Simulation summary

Crystal & Space group & Case & Functional & Mean nearest-neighbour (NN) distance of molybdenum for a coordination number of 4 [Å] & Mean nearest-neighbour (NN) distance of selenium for a coordination number of 4 [Å] \\
\hline
MoCa$_2$SeO$_8$ & P2/c & 2 + 2 superlattice & r2SCAN & 1.777 & 1.660 \\